Al4GeO10Si (Amm2), neutral aluminum vacancy defect (site 1 of 2), vs. pure elements, 48 atoms/cell by DFT (PBEsol) (remark: doubtful) → defect formation energy 12.45 eV
AsSb3Te3 (C2/m), neutral antisite tellurium on the antimony sublattice (site 3 of 3), vs. pure elements, 42 atoms/cell by MACE-MPA-0 (machine-learned potential) (remark: doubtful: it includes the strain energy of another functional's geometry) → defect formation energy 0.72 eV